Simulation summary

Experiment gives unstrained MgFe2O4 (spinel, Fd-3m) a density of 4.52 g/cm³ (X-ray density). Within PBEsol, MgFe2O4 (I41/amd) ((100) in-plane biaxial strain of +0.8%) is found to have a lattice constant c of 8.676 Å, a density of 4.453 g/cm³, a mean distance to the nearest neighbour of 1.987 Å, a shortest distance from Fe to its first shell of neighbours of 1.988 Å, a longest distance from Fe to its first shell of neighbours of 2.066 Å and a strain normal to the (100) plane of -0.725 %.

ordered Zr0.5Ti0.5Si (Pmmm) was studied in r2SCAN+rVV10 (remark: doubtful: it includes the strain energy of another functional's geometry), where its formation energy equals -0.53 eV per atom.

HfSnSi2O8 (Immm) was studied in PBE0@PBE, where its calculated smallest direct gap equals 5.178 eV.

Within WC, ZrTiN2 (P-6m2) (started as P3m1) (remark: doubtful) is found to have a mean Fermi velocity of 4.172 10⁵ m/s.

Within MACE-MPA-0 (machine-learned potential), WTiS3Se (Cm) (remark: doubtful: it includes the strain energy of another functional's geometry) is found to have a formation energy of -0.88 eV per atom.

CoNi3Si8 (Pm-3m) was studied in PW91 (remark: doubtful), where its density of states within about 0.4 eV of the Fermi level equals 0.185 states/eV per atom.

Within PBE, CuInSe2 (Pmn21) (+2% equibiaxial strain in (010), other strain components zero) is found to have a mean distance to the nearest neighbour of 2.523 Å, a shortest distance from Se to its first shell of neighbours of 2.463 Å and a longest distance from Se to its first shell of neighbours of 2.740 Å.

Sb2PI (P3m1) was studied in LDA, where its density of states within about 0.4 eV of the Fermi level equals 0.441 states/eV per atom.

ordered GeS0.125Se0.875 (Pm) ((001) in-plane biaxial strain of -2.4%) was studied in rev-vdW-DF2, where its lattice constant a equals 4.287 Å, its lattice constant b equals 7.543 Å, its lattice constant c equals 11.06 Å, its density equals 5.414 g/cm³, its mean distance to the nearest neighbour equals 2.548 Å and its shortest distance from S to its first shell of neighbours equals 2.458 Å.

Te11Se (C2) (-2% biaxial strain in the (001) plane) was studied in PBEsol, where its volume equals 31.1 Å³ per atom.

KLaTi2O6 (P4/mmm) ((001) in-plane biaxial strain of -1%) was studied in LDA, where its strain normal to the (001) plane equals 0.726 %.

Within LDA, SnGe3Se4 (Pm) (-1% uniaxial strain along [100]) is found to have a calculated smallest direct gap of 0.627 eV.

ZrTa (P-3m1) was studied in PBE, where its volume equals 20.6 Å³ per atom.

Sc2GaAlS6 (R3) was studied in PBEsol, where its lowest optical phonon at the zone centre (negative if imaginary) equals 82.34 cm⁻¹, its mean electronic relative permittivity equals 9.148 and its long-wavelength refractive index (mean over directions) equals 3.025.

HgSb (Pbca) was studied in PBE, where its volume equals 30.5 Å³ per atom.

Within HSE06@PBE, ordered Sn0.5Si0.5O2 (Cmmm) (+3.6% shear, axes [100] and [001]) is found to have a calculated smallest direct gap of 3.651 eV.

Within r2SCAN, dhcp Al (remark: doubtful) is found to have a mean Fermi velocity of 13.51 10⁵ m/s.

Within PBE+D3(BJ), CdZnP2S6 (C2) ((001) in-plane biaxial strain of +2%) is found to have a volume of 21.1 Å³ per atom.

Within r2SCAN, WSnSi (Cm) is found to have a formation energy of 0.24 eV per atom.

Within r2SCAN, PtBiSb (R3) ((0001) in-plane biaxial strain of -1.5%) is found to have a lattice constant a of 9.241 Å, a lattice constant c of 11.69 Å, a density of 12.12 g/cm³, a mean distance to the nearest neighbour of 2.703 Å, a shortest distance from Sb to its first shell of neighbours of 2.647 Å and a longest distance from Sb to its first shell of neighbours of 2.923 Å.

When Mg0.4Zn0.6O (alloy, wurtzite, P63mc) is measured, the optical gap is 4.35 eV (film, 298 K, approximate, excitonic absorption edge, barrier layers, optical transmittance). ordered Mg0.4Zn0.6O (Imm2) ((010) in-plane biaxial strain of +3.6%) was studied in HSE06@PBE, where its calculated smallest direct gap equals 3.029 eV.

Within r2SCAN+rVV10, ReSTe (P-6m2) (6 GPa) is found to have a magnetic moment of 0.13 μB per atom.

rhombohedral double perovskite Ba2BiTaO6 ((10-10) in-plane biaxial strain of +0.8%) was studied in PET-OMAD-S+D3(BJ) (machine-learned potential) (remark: doubtful: the cells may differ in a second way, such as a distortion that only some of them made, so their differences needn't come from the stated change), where its volume equals 15.3 Å³ per atom.

ordered Mo0.4W0.6 (C2/m) (fixed Nb2W3 cell) was studied in PBEsol, where its calculated band gap equals 0.00 eV.

Within PBE, BaSr2Ru3O9 (Cmmm) is found to have a lattice constant a of 5.638 Å, a lattice constant b of 16.91 Å, a lattice constant c of 4.003 Å, a density of 6.613 g/cm³ and a mean distance to the nearest neighbour of 2.146 Å.

Within PBEsol+SOC, Pb4GeSn3 (P2) (-2% uniaxial strain along [001]) is found to have a density of states within about 0.2 eV of the Fermi level of 0.141 states/eV per atom.

Within rev-vdW-DF2, SnF2 (P41212) ((110) in-plane biaxial strain of +2%) (remark: doubtful: it includes the strain energy of another functional's geometry) is found to have an energy relative to the unstrained cell of 7.555 meV/atom.

Within r2SCAN, Ta2Nb2CN3 (Cm) is found to have a density of states within about 0.2 eV of the Fermi level of 0.299 states/eV per atom.

Measurements on Ge (Fd-3m) find a Young's modulus of 130 GPa. Measurements on Ge (diamond, Fd-3m) find a shear modulus of 56.6 GPa (isotropic polycrystal average). Within PET-OMAD-S (machine-learned potential), hexagonal-diamond Ge (P63/mmc) is found to have a shear modulus (Hill average) of 41.93 GPa, a Young's modulus (Hill average) of 102.1 GPa, an elastic constant C11 of 120.2 GPa, an elastic constant C12 of 33.39 GPa, an elastic constant C13 of 26.67 GPa and an elastic constant C33 of 127.7 GPa.

Within PBEsol, Mg4Ta2Se9 (P-3c1) is found to have a hole mass (harmonic mean over directions) of 0.369 m_e.

Within PET-OMAD-S (machine-learned potential), YGaAl6N8 (Pm) is found to have a shear modulus (Hill average) of 74.91 GPa and a Young's modulus (Hill average) of 196.5 GPa.

In the lab, unstrained RuO2 (rutile, P42/mnm) shows a highest zone-centre phonon of 716 cm⁻¹ (single crystal, B2g, highest of Raman-active modes only, Raman scattering). RuO2 (P42/mnm) (under uniaxial strain of +1% in the [001] direction) was studied in GFN1-xTB (tight binding) (remark: without LO-TO splitting), where its highest zone-center phonon equals 537 cm⁻¹.